Computed values

| Crystal | Space group | Case | Functional | Remark | Result | measured |
|---|---|---|---|---|---|---|
| MgO (magnesium oxide) | - | (1 0 0) surface plane | r²SCAN+rVV10 | - | IP 5.46 eV | ionisation energy 6.7 eV (rock-salt, (100) face) |
| LiSrSc2Zn6 intermetallic | R3m | (0001) surface plane | r²SCAN+rVV10 | - | surface energy γ 0.39 J/m² | - |
| MnIrSi2 | Fm-3m | - | DFT-r2SCAN | - | E_f -0.37 eV per atom | - |
| La2NpO6 (lanthanum neptunium oxide) | Fddd | - | DFT-HSE06 | - | calculated Eg 2.46 eV | - |
| Ba2Bi3TaO12 (barium bismuth tantalum oxide) | P-31m | - | r²SCAN+rVV10 | - | atomic volume 16.8 Å^3/atom | - |
| NaGeB3 | Amm2 | - | DD-r²SCANH with spin-orbit coupling | - | calculated Eg 1.24 eV | - |
| KRh2P2 (potassium rhodium phosphide) | I4/mmm | - | DFT-r2SCAN | - | E_f -0.85 eV per atom | - |
| Ni2Pd4Pt3 intermetallic | I4mm | - | DFT-r2SCAN | - | atomic volume 14.2 Å^3/atom | - |
| YTiNbO6 (yttrium titanium niobium oxide) | P21/c | - | DFT-r2SCAN | - | crystal density 5.12 g/cm^3; decomposition energy ΔEd (compound minus competing phases) 7 meV/atom; crystal binding energy relative to isolated atoms 7.00 eV per atom | - |
| Sc2SiSb | Cmcm | - | DFT-PBEsol | - | atomic volume 20.9 Å^3/atom | - |
| Bi3SnO7 (bismuth tin oxide) | C2221 | - | DFT-HSE06 | - | calculated Eg 0.68 eV | - |
| GdCd11O7NS4 | P1 | - | DFT-r2SCAN | - | bulk modulus B0 85 GPa | - |
| GeSi2O6 | C2/c | - | DFT-HSE06 | - | calculated Eg 5.70 eV | - |
| Co2BeZn intermetallic | P4/mmm | - | DFT-r2SCAN | - | shear modulus μ 85 GPa; E 217 GPa | - |
| LiUO3Br | Imma | - | DFT-HSE06 | - | calculated Eg 2.89 eV | - |
| Sr4PdSe3 (strontium palladium selenide) | R-3m | - | DFT-r2SCAN | - | atomic volume 30.7 Å^3/atom | - |
| La3Bi5O8I4Cl4 | Pmm2 | - | DD-RSH-CAM with spin-orbit coupling | - | calculated Eg 2.70 eV | - |
| NaGaSe2 (sodium gallium selenide) | I-42d | (2 1 1) surface plane | DFT-r2SCAN | - | surface energy γ 0.42 J/m² | - |
| FeCo2Ge4 (iron cobalt germanide) | C2/m | hydrogen at an interstitial site (H_{i}) | DFT-r2SCAN | in a cell of 14 atoms, may include the filling of a band | H binding energy (one added atom) -0.12 eV | - |
| TiCuSi (titanium copper silicide) | Pnma | - | DFT-r2SCAN | - | shear modulus μ 84 GPa; E 215 GPa | - |
| La37Ga36 intermetallic | Immm | - | r²SCAN+rVV10 | the magnetic order is undecided | site magnetic moment (max.) 0.20 μB; μ_0M_s 0.03 T; absolute DOS spin polarization at EF 26 % | - |
| Ta4WC5 | I4/m | interstitial H | DFT-r2SCAN | - | H binding energy (one added atom) -1.80 eV; relaxation volume of one H interstitial 6.7 Å³; total magnetic moment of the cell with one extra H atom relative to the pristine cell 0.00 μB | - |
| Zr4ON3 | Pm-3m | - | DFT-r2SCAN | - | E_f -2.08 eV per atom | - |
| CrSn3Ge12Te16 | R3m | - | DFT-r2SCAN | the magnetic order is undecided | net spin moment 0.12 Bohr magnetons per atom | - |
| ordered Mg0.5Zn0.5Te | R3m | - | mBJ | - | calculated mBJ band gap indirectness (E_dir − Eg) 0.00 eV | - |
| InGaF4 | Pnma | - | DFT-r2SCAN | - | atomic volume 14.4 Å^3/atom | - |
| X1-Y2SiO5 | - | (1 0 -1) surface plane | DFT-r2SCAN | - | surface energy γ 0.88 J/m² | - |
| KZr4Ge4Sb2Te2 | I4/mmm | - | r²SCAN+rVV10 | - | net spin moment 0.00 Bohr magnetons per atom | - |
| LiSr5GdMg5O12 | P21/m | - | HSEsol | - | calculated Eg 4.63 eV | - |
| Sr4CoNi3B4N4 | P-42m | - | DFT-r2SCAN | - | crystal density 5.44 g/cm^3; decomposition energy ΔEd (compound minus competing phases) 61 meV/atom; crystal binding energy relative to isolated atoms 5.16 eV per atom; N(EF) 0.11 per eV per atom | - |
| CoNi2 | Immm | (013) surface | DFT-r2SCAN | - | surface energy γ 2.27 J/m² | - |
| MnCo3B2 (manganese cobalt boride) | Fmm2 | - | DFT-r2SCAN | - | net spin moment 1.10 Bohr magnetons per atom | - |